With PBEsol, we obtain for In₄IrNi (P4/mmm, #123) (in the unit cell of IrNiSn₄) a lowest optical phonon at the zone centre (negative if imaginary) of 82.67 cm⁻¹.

With HSE06, we obtain for CaCu₄P₂ (R3̄m, #166) a density of states within about 0.2 eV of the Fermi level of 0.098 states/eV per atom.

Calculations on Al₃Ga₂NiSc₃ (P6̄2m, #189) with r2SCAN yield a density of states within about 0.2 eV of the Fermi level of 0.275 states/eV per atom.

With PET-MAD-S 1.6+D3(BJ) (machine-learned potential), we obtain for H₆INa (R3̄m, #166) (remark: doubtful: it relaxed to a cell whose proportions differ from the given one's by over 8%; without LO-TO splitting) a top optical phonon of 1637 cm-1.

Calculations on NbPt (P4/mmm, #123) with PBEsol yield an energy of formation of -0.68 eV/atom.

Calculations on LiRh (P6̄m2, #187) with HISS yield a lowest optical phonon at the zone centre (negative if imaginary) of 179.2 cm⁻¹.

With PBEsol, we obtain for ordered Si₀.₅Ge₀.₁₂₅Sn₀.₃₇₅ (Cm, #8) a transverse speed of sound in a polycrystal of 2.955 km/s and an elastic Debye temperature of 332.6 K.

Calculations on Al₃PdRh₂Zr₃ (P6̄2m, #189) with HSE06 yield a volume of 17.2 Å³/atom.

Calculations on Br₄HgLi₂ (I4̄2m, #121) (at a pressure of 0.5 GPa) with r2SCAN (remark: without LO-TO splitting) yield a top optical phonon of 330 cm-1.

Calculations on L12 Fe₃Pt (biaxially strained by +1.2% in the (110) plane) with MACE-MPA-0 (machine-learned potential) yield a lowest optical phonon at the zone centre (negative if imaginary) of 122.6 cm⁻¹.

Calculations on MoS₃SnTe (P3m1, #156) with BEEF-vdW yield an energy of formation of -0.39 eV/atom.

With SOGGA, we obtain for Ag₂AuCo (R3m, #160) (remark: doubtful: it includes the strain energy of another functional's geometry) an energy of formation of 0.21 eV/atom.